Computed values

| Crystal | Space group | System | Method | Remark | Result |
|---|---|---|---|---|---|
| Fe-Pt compound FePt3 | P63/mmc, no. 194 | H_i[0], 24 atoms per supercell | vdW-DF2 | - | density of electronic states g(E) within roughly 0.4 eV on either side of the Fermi level 1.069 states/eV per atom; spin polarization near EF -33.73 %; M_tot per cell 25 μ_B; max. atomic spin moment ms 3.016 μ_B |
| NbSi4C5 | I-4m2, no. 119 | - | r2SCAN+D3(BJ)-ATM | - | density of electronic states g(E) within roughly 0.4 eV on either side of the Fermi level 0.289 states/eV per atom |
| PbO2 | Pnma | Si substituting for O (4-fold site), 1 in 16 | AM05 | doubtful: the average over energy may be far from the value at the Fermi level itself, and can even change the other way | density of electronic states g(E) within roughly 0.4 eV on either side of the Fermi level 0.150 states/eV per atom |
| K2ScRuO6 (potassium scandium ruthenium oxide) | Fm-3m, no. 225 | - | AM05 | - | density of electronic states g(E) within roughly 0.4 eV on either side of the Fermi level 0.398 states/eV per atom |
| Mg-Mn-Sn compound MgMnSn4 | Fmmm, no. 69 | V_Mn[0], 24 atoms per supercell | DFT-PBEsol | - | density of electronic states g(E) within roughly 0.4 eV on either side of the Fermi level 0.540 states/eV per atom; spin polarization near EF -1.03 %; M_tot per cell 1.685 μ_B; max. atomic spin moment ms 2.080 μ_B |
| Cu2Ta3NbSb6 (copper tantalum niobium antimonide) | Fmm2, no. 42 | - | mBEEF | - | density of electronic states g(E) within roughly 0.4 eV on either side of the Fermi level 0.512 states/eV per atom; ΔH_mix relative to CuNb2Sb3 (P-4m2) and CuTa2Sb3 (P-4m2) -1.562 meV atom⁻¹ |
| Cr-Ir compound CrIr3 | Pm-3m, no. 221 | vanadium replacing chromium, site fraction 1/8 | DFT-HSE06 | - | density of electronic states g(E) within roughly 0.4 eV on either side of the Fermi level 0.533 states/eV per atom; spin polarization near EF 37.30 %; M_tot per cell 11.27 μ_B; max. atomic spin moment ms 2.931 μ_B |
| Pd-Bi compound Pd4Bi3 | I4/mmm, no. 139 | C_i[0], 35 atoms per supercell | DFT-r2SCAN | - | density of electronic states g(E) within roughly 0.4 eV on either side of the Fermi level 0.389 states/eV per atom |
| SrCu3O4 (strontium copper oxide) | P4/mmm, no. 123 | Sr_i[0], 32 atoms per supercell | DFT-PBEsol | - | density of electronic states g(E) within roughly 0.4 eV on either side of the Fermi level 0.323 states/eV per atom; spin polarization near EF 30.00 %; M_tot per cell 0.811 μ_B; max. atomic spin moment ms 0.441 μ_B |
| Nb3Ir | Pm-3n | Lu substituting for Ir, 25% Lu | DFT (LDA) | - | density of electronic states g(E) within roughly 0.4 eV on either side of the Fermi level 0.906 states/eV per atom |
| Hf3TaS7Se | P3m1, no. 156 | V_S[0] (site 4 of 7), 36 atoms per supercell | DFT-r2SCAN | - | density of electronic states g(E) within roughly 0.4 eV on either side of the Fermi level 0.199 states/eV per atom |
| Zr3Nb2MoN6 (zirconium niobium molybdenum nitride) | P-6m2, no. 187 | W_Nb, site fraction 1/8 | r2SCAN+SOC | - | density of electronic states g(E) within roughly 0.4 eV on either side of the Fermi level 0.422 states/eV per atom |